First-principles data

## r-BS (R-3m)
the RPA on formation and cohesion (on r²SCAN's orbitals) results
energy of formation from the elements within the RPA: -0.54 eV atom⁻¹
RPA cohesive energy: 4.70 eV atom⁻¹

## YBiO₄ (P2/c, No. 13)
r2SCAN results
formation energy per atom: -2.21 eV atom⁻¹